DFT results

compound  space group  case  method  calculated band gap [eV]
monoclinic FeSeO  P2_1/c  P = 10 GPa  HSE06  2.9